Calculated properties

Ni2N3O3F7 (space group P1, #1) by r2SCAN+rVV10 → net magnetic moment 0.00 μB/atom
MnFe6In4AlO18 (space group Amm2, #38) by r2SCAN+U+rVV10 → largest atomic moment 4.04 μB, magnetisation 0.21 T, lead of parallel spins over the best other order -162 meV per magnetic atom
NiSnO3 (space group R-3) by r2SCANh → net magnetic moment 0.00 μB/atom
Ba4Be4Si19 (space group R3c, #161) by r2SCAN → shear modulus 59 GPa, Young's modulus 141 GPa
In2Se2S (space group Cc, #9) by r2SCAN+rVV10 → density 4.95 g/cm³, energy above competing phases 34 meV/atom, cohesive energy 3.43 eV/atom
Y4TiSb5 (space group R-3m, #166) by r2SCAN+rVV10 → volume 27.8 Å³/atom
MoFe2B4 (space group Immm, #71), (121) facet by r2SCAN → work function 4.81 eV
NiW2O6 (space group P1) by r2SCAN+U → volume 11.7 Å³/atom